DFT results

Task: estimate the HSE06 result for MgSr2Se3 in P-3m1 (in the Sr2MgS3 lattice).
Answer: bulk modulus 82 GPa

Task: estimate the PBEsol result for Y2TaP3O in Immm.
Answer: bulk modulus 119 GPa